Calculated properties

We ran r2SCAN meta-GGA on Ra2OsO6 (#164) and found that its magnetic moment is 0.0 μB/atom.

When the (203) surface plane of NaAgScInO4 (#11) is calculated with r2SCAN meta-GGA, the surface energy is 1.0 J/m2.

When Ni5O2(OH)4F2 (#10) is calculated with r2SCAN+U, the formation energy is -1.4 eV/atom.

When Co10Ni2BP11 (Pm) is calculated with DFT (PBEsol), the density is 6.72 g/cm³, the energy above competing phases is 45 meV/atom and the states at Fermi level is 0.46 per eV per atom.

We ran r2SCAN meta-GGA on Ag2Ti8N9 (#164) and found that its formation energy is -1.6 eV/atom.

We ran r2SCAN meta-GGA on Ba3Nb8O11F2 (#139) and found that its formation energy is -2.7 eV/atom.

When the (012) surface of cotunnite-type SnCl2 (Pnma) is calculated with r2SCAN+rVV10, the surface energy is 0.2 J/m2.

When silicon ditelluride (#14) is calculated with r2SCAN+rVV10, the shear modulus is 9 GPa and the Young's modulus is 22 GPa.

When the (11-2) surface plane of GdCuHg7Zn7Se8S8 (#8) is calculated with r2SCAN+rVV10, the surface energy is 0.5 J/m2.

When the (001) surface plane of Na3YI2Br4 (#14) is calculated with r2SCAN meta-GGA, the surface energy is 0.2 J/m2.

We ran G₀W₀@r2SCAN on lutetium(III) nitride (#225) and found that its computed band gap by G0W0 is 0.74 eV. Experimentally, LuN (Fm-3m) has a band gap of 1.55 eV (rock-salt).

We ran r2SCAN meta-GGA on AgCuBeGeS4 (#82) and found that its bulk modulus is 80 GPa.